DFT results

With optB88-vdW on rev-vdW-DF2 geometries, we obtain for an ordered monolayer of the alcohol C18H38O (R-OH → RO* + H*, R = octadecyl, H* on a surface anion) on uncoated beta-Ga₂O₃(010) (1.46 × 10¹⁴ molecules/cm², 1 per cell) (remark: this kind of calculation missed its lab check; such changes were mostly too negative; includes a rearrangement of the surface) a change in work function on coating (the step in the vacuum level, with no band bending) of -0.15 eV.

Calculations on an ordered monolayer of the sulfonic acid C4H10O3S (R-SO3H → RSO3* + H*, R = butyl, H* on a surface anion) on unpassivated (110) face of rutile-structured TiO₂ (3.49 × 10¹⁴ molecules/cm², 2 per cell) with rev-vdW-DF2 (remark: this kind of calculation missed its lab check; sensitive to the slab's thickness; such changes were mostly too negative) yield a change in work function on coating (the step in the vacuum level, with no band bending) of -0.61 eV.

Calculations on an ordered monolayer of the thiol C4H10S (R-SH → RS* + H*, R = butyl, H* on a surface anion) on uncoated AlN(101̄0) substrate (3.24 × 10¹⁴ molecules/cm², 1 per cell) with r2SCAN+rVV10 on rev-vdW-DF2 geometries (remark: this kind of calculation missed its lab check; such changes were mostly too negative) yield a change in work function on coating (the step in the vacuum level, with no band bending) of -0.90 eV.

Calculations on an ordered monolayer of the carboxylic acid C13H23F3O2 (R-COOH → RCOO* + ½ H2, R = 12,12,12-trifluorododecyl) on pristine (111) facet of Ir (4.49 × 10¹⁴ molecules/cm², 2 per cell) with r2SCAN+rVV10 on rev-vdW-DF2 geometries (remark: this kind of calculation missed its lab check; such changes were mostly too negative) yield a change in work function on coating of -0.17 eV.